Calculated properties

MACE-MPA-0 (machine-learned potential) run on CrSnS2 (space group R-3m, no. 166) (remark: not the ground state) finished: Voigt–Reuss–Hill shear modulus = 10.39 GPa, modulus of elasticity (Hill average) = 29.23 GPa, elastic constant C11 = 83.33 GPa, elastic constant C12 = 41.84 GPa, elastic constant C13 = 25.92 GPa, elastic constant C33 = 117.8 GPa
SevenNet-l3i5 (machine-learned potential) run on Ti4CuAgAl6 (space group C2/m, no. 12) finished: Voigt–Reuss–Hill shear modulus = 41.80 GPa, modulus of elasticity (Hill average) = 111.0 GPa, maximum zone-centre phonon frequency ω_max of the modelled cell = 332.9 cm-1, mixing energy relative to Ti2AgAl3 and Ti2CuAl3 in the Cmmm structure = 10.74 meV atom⁻¹, Poisson's ratio (Hill) = 0.328, longitudinal wave speed cL in a polycrystal = 5.973 km/s
SevenNet-0 (machine-learned potential) run on Zr2TiMoN4 (space group I4/mmm, no. 139) finished: Voigt–Reuss–Hill shear modulus = 61.40 GPa, modulus of elasticity (Hill average) = 170.8 GPa, elastic constant C11 = 443.2 GPa, elastic constant C12 = 162.0 GPa, elastic constant C13 = 160.3 GPa, elastic constant C33 = 507.4 GPa
MACE-MPA-0+D3(BJ) (machine-learned potential) run on Mg2CdZnO4 (space group I-42m, no. 121) finished: Voigt–Reuss–Hill shear modulus = 34.28 GPa, modulus of elasticity (Hill average) = 93.29 GPa, elastic constant C11 = 139.1 GPa, elastic constant C12 = 101.8 GPa, elastic constant C13 = 100.9 GPa, elastic constant C33 = 122.8 GPa
SevenNet-l3i5 (machine-learned potential) run on MoPt2Ni (space group P4/mmm) finished: Voigt–Reuss–Hill shear modulus = 75.77 GPa, modulus of elasticity (Hill average) = 202.0 GPa, elastic constant C11 = 338.9 GPa, elastic constant C12 = 117.5 GPa, elastic constant C13 = 170.4 GPa, elastic constant C33 = 232.1 GPa
SevenNet-0 (machine-learned potential) run on SrAg3Si2 (space group P6/mmm, no. 191) finished: Voigt–Reuss–Hill shear modulus = 16.99 GPa, modulus of elasticity (Hill average) = 47.48 GPa, elastic constant C11 = 92.49 GPa, elastic constant C12 = 55.41 GPa, elastic constant C13 = 70.01 GPa, elastic constant C33 = 145.1 GPa
PET-MAD-S 1.6 (machine-learned potential) run on Sr2Ca2AsS2Cl (space group Imm2, no. 44) finished: Voigt–Reuss–Hill shear modulus = 32.08 GPa, modulus of elasticity (Hill average) = 78.29 GPa, Poisson's ratio (Hill) = 0.220, longitudinal wave speed cL in a polycrystal = 5.176 km/s, aggregate shear-wave velocity VS = 3.100 km/s, Debye temperature from elastic constants = 341.5 K
MACE-MPA-0 (machine-learned potential) run on HfPtSi (space group P-62m, no. 189) finished: Voigt–Reuss–Hill shear modulus = 72.07 GPa, modulus of elasticity (Hill average) = 192.0 GPa, ΔE relative to F-43m = -18.96 meV atom⁻¹, Poisson's ratio (Hill) = 0.332, longitudinal wave speed cL in a polycrystal = 4.576 km/s, aggregate shear-wave velocity VS = 2.295 km/s
DFT-PBEsol run on In6PAs5 (space group C222, no. 21) finished: Voigt–Reuss–Hill shear modulus = 27.15 GPa, modulus of elasticity (Hill average) = 70.35 GPa, Poisson's ratio (Hill) = 0.296, estimated Vickers hardness (empirical correlation) = 4.099 GPa, longitudinal wave speed cL in a polycrystal = 4.137 km/s, aggregate shear-wave velocity VS = 2.229 km/s
PET-OMAD-S (machine-learned potential) run on ordered Mg0.75Cd0.25As2 (space group C222, no. 21) finished: Voigt–Reuss–Hill shear modulus = 14.71 GPa, modulus of elasticity (Hill average) = 39.05 GPa, maximum zone-centre phonon frequency ω_max of the modelled cell = 292.9 cm-1, mixing energy relative to CdAs2 and MgAs2 in the I4122 structure = 1.259 meV atom⁻¹, Poisson's ratio (Hill) = 0.327, longitudinal wave speed cL in a polycrystal = 3.553 km/s
SevenNet-0 (machine-learned potential) run on LiSrCuCl6 (space group P312, no. 149) finished: Voigt–Reuss–Hill shear modulus = 9.46 GPa, modulus of elasticity (Hill average) = 25.68 GPa, elastic constant C11 = 42.65 GPa, elastic constant C12 = 25.81 GPa, elastic constant C13 = 22.29 GPa, elastic constant C33 = 42.56 GPa
PET-OMAD-S (machine-learned potential) run on CrB-type ZrSi finished: Voigt–Reuss–Hill shear modulus = 87.59 GPa, modulus of elasticity (Hill average) = 215.5 GPa, Poisson's ratio (Hill) = 0.231, longitudinal wave speed cL in a polycrystal = 6.606 km/s, aggregate shear-wave velocity VS = 3.909 km/s, Debye temperature from elastic constants = 498.6 K
DFT-r2SCAN run on BaSr3Si8 (space group R32) finished: Voigt–Reuss–Hill shear modulus = 36.93 GPa, modulus of elasticity (Hill average) = 92.27 GPa, maximum zone-centre phonon frequency ω_max of the modelled cell = 399.6 cm-1, mixing energy relative to BaSi2 and SrSi2 in the P4332 structure = 2.573 meV atom⁻¹, Poisson's ratio (Hill) = 0.249, longitudinal wave speed cL in a polycrystal = 5.525 km/s
PET-OMAD-S (machine-learned potential) run on Ag2Al2STe3 (space group C2, no. 5) finished: Voigt–Reuss–Hill shear modulus = 17.31 GPa, modulus of elasticity (Hill average) = 46.52 GPa, Poisson's ratio (Hill) = 0.343, longitudinal wave speed cL in a polycrystal = 3.736 km/s, aggregate shear-wave velocity VS = 1.825 km/s, Debye temperature from elastic constants = 202.6 K
PET-OMAD-S (machine-learned potential) run on In4Te3N (space group Pm-3m) finished: Voigt–Reuss–Hill shear modulus = 22.83 GPa, modulus of elasticity (Hill average) = 59.68 GPa, maximum zone-centre phonon frequency ω_max of the modelled cell = 159.5 cm-1, Poisson's ratio (Hill) = 0.307, longitudinal wave speed cL in a polycrystal = 3.454 km/s, aggregate shear-wave velocity VS = 1.822 km/s
DFT-PBEsol run on CsMgAuSe2 (space group Cmme, no. 67) finished: Voigt–Reuss–Hill shear modulus = 9.92 GPa, modulus of elasticity (Hill average) = 25.83 GPa, Poisson's ratio (Hill) = 0.302, longitudinal wave speed cL in a polycrystal = 2.436 km/s, aggregate shear-wave velocity VS = 1.296 km/s
MACE-MPA-0 (machine-learned potential) run on SrCaAuSb (space group F-43m, no. 216) finished: Voigt–Reuss–Hill shear modulus = 18.77 GPa, modulus of elasticity (Hill average) = 48.33 GPa, elastic constant C11 = 76.18 GPa, elastic constant C12 = 18.82 GPa, elastic constant C44 = 14.04 GPa, Poisson's ratio (Hill) = 0.288
GFN1-xTB (tight binding) run on CdGa2O4 (space group Imma, no. 74) finished: Voigt–Reuss–Hill shear modulus = 35.25 GPa, modulus of elasticity (Hill average) = 93.48 GPa, maximum zone-centre phonon frequency ω_max of the modelled cell = 504.2 cm-1, Poisson's ratio (Hill) = 0.326, longitudinal wave speed cL in a polycrystal = 4.650 km/s, aggregate shear-wave velocity VS = 2.363 km/s
PET-OMAD-S (machine-learned potential) run on TaWRu6 (space group P4/mmm) finished: Voigt–Reuss–Hill shear modulus = 144.9 GPa, modulus of elasticity (Hill average) = 373.9 GPa, elastic constant C11 = 429.7 GPa, elastic constant C12 = 231.2 GPa, elastic constant C13 = 231.0 GPa, elastic constant C33 = 425.9 GPa
PET-OMat-S (machine-learned potential) run on Nb5Pd (space group Cmmm, no. 65) finished: Voigt–Reuss–Hill shear modulus = 47.76 GPa, modulus of elasticity (Hill average) = 131.5 GPa, Poisson's ratio (Hill) = 0.377, longitudinal wave speed cL in a polycrystal = 5.210 km/s, aggregate shear-wave velocity VS = 2.318 km/s, Debye temperature from elastic constants = 298.4 K
PET-MAD-S 1.6 (machine-learned potential) run on ordered ZrSi1.75Ge0.25 (space group Cm, no. 8) finished: Voigt–Reuss–Hill shear modulus = 88.30 GPa, modulus of elasticity (Hill average) = 210.5 GPa, maximum zone-centre phonon frequency ω_max of the modelled cell = 422.8 cm-1, mixing energy relative to ZrSi2 and ZrGe2 in the Cmcm structure = 10.75 meV atom⁻¹, Poisson's ratio (Hill) = 0.192, longitudinal wave speed cL in a polycrystal = 6.691 km/s
PET-OMAD-S (machine-learned potential) run on Heusler TiAu2In finished: Voigt–Reuss–Hill shear modulus = 22.95 GPa, modulus of elasticity (Hill average) = 65.12 GPa, elastic constant C11 = 139.7 GPa, elastic constant C12 = 130.1 GPa, elastic constant C44 = 55.68 GPa, Poisson's ratio (Hill) = 0.419
PET-OMat-S (machine-learned potential) run on NiWF6 (space group R-3, no. 148) finished: Voigt–Reuss–Hill shear modulus = 20.30 GPa, modulus of elasticity (Hill average) = 47.40 GPa, elastic constant C11 = 43.96 GPa, elastic constant C12 = -2.85 GPa, elastic constant C13 = 23.61 GPa, elastic constant C33 = 67.95 GPa
rigid-ion Morse (force field) run on ZrGe2O6 (space group P-31m, no. 162) finished: Voigt–Reuss–Hill shear modulus = 150.5 GPa, modulus of elasticity (Hill average) = 379.8 GPa, elastic constant C11 = 485.9 GPa, elastic constant C12 = 173.4 GPa, elastic constant C13 = 175.7 GPa, elastic constant C33 = 385.2 GPa
MACE-MPA-0 (machine-learned potential) run on Ni2AgIn3 (space group Cmmm, no. 65) finished: Voigt–Reuss–Hill shear modulus = 36.07 GPa, modulus of elasticity (Hill average) = 94.01 GPa, Poisson's ratio (Hill) = 0.303, longitudinal wave speed cL in a polycrystal = 3.965 km/s, aggregate shear-wave velocity VS = 2.107 km/s, Debye temperature from elastic constants = 260.9 K
DFT-PBEsol run on NaAg4I5 (space group I4/mmm, no. 139) finished: Voigt–Reuss–Hill shear modulus = 12.61 GPa, modulus of elasticity (Hill average) = 34.11 GPa, elastic constant C11 = 53.52 GPa, elastic constant C12 = 33.21 GPa, elastic constant C13 = 26.78 GPa
SevenNet-0 (machine-learned potential) run on PdGaO2 (space group R-3m, no. 166) finished: Voigt–Reuss–Hill shear modulus = 61.85 GPa, modulus of elasticity (Hill average) = 165.5 GPa, elastic constant C11 = 236.1 GPa, elastic constant C12 = 112.0 GPa, elastic constant C13 = 106.5 GPa, elastic constant C33 = 470.2 GPa
DFT-r2SCAN run on Ca2AuSb (space group Fm-3m, no. 225) finished: Voigt–Reuss–Hill shear modulus = 28.82 GPa, modulus of elasticity (Hill average) = 72.31 GPa, elastic constant C11 = 105.6 GPa, elastic constant C12 = 20.83 GPa, elastic constant C44 = 22.17 GPa
DFT-r2SCAN run on NbAs (space group I41md) finished: Voigt–Reuss–Hill shear modulus = 96.00 GPa, modulus of elasticity (Hill average) = 242.8 GPa, elastic constant C11 = 292.0 GPa, elastic constant C12 = 142.2 GPa, elastic constant C13 = 115.3 GPa, elastic constant C33 = 234.4 GPa
MACE-MPA-0 (machine-learned potential) run on LaIrGa5 (space group P4/mmm, no. 123) finished: Voigt–Reuss–Hill shear modulus = 54.04 GPa, modulus of elasticity (Hill average) = 133.4 GPa, elastic constant C11 = 173.4 GPa, elastic constant C12 = 29.18 GPa, elastic constant C13 = 52.40 GPa, elastic constant C33 = 138.7 GPa
DFT-HSE06 run on ordered CdI0.5Cl2.5 (space group C2, no. 5) finished: Voigt–Reuss–Hill shear modulus = 1.22 GPa, modulus of elasticity (Hill average) = 3.02 GPa, maximum zone-centre phonon frequency ω_max of the modelled cell = 280.2 cm-1, mixing energy relative to CdI3 and CdCl3 in the C2 structure = -114.3 meV atom⁻¹, Poisson's ratio (Hill) = 0.236, longitudinal wave speed cL in a polycrystal = 1.139 km/s
PET-OMAD-S (machine-learned potential) run on InZn4Al2 (space group C2/m) (remark: doubtful) finished: Voigt–Reuss–Hill shear modulus = 18.84 GPa, modulus of elasticity (Hill average) = 51.78 GPa, Poisson's ratio (Hill) = 0.374, longitudinal wave speed cL in a polycrystal = 3.917 km/s, aggregate shear-wave velocity VS = 1.758 km/s, Debye temperature from elastic constants = 230.8 K